PBE gives a two-dimensional crystal of BiSbSe3 (-1.2% biaxial strain in its plane) an IP of 5.66 eV.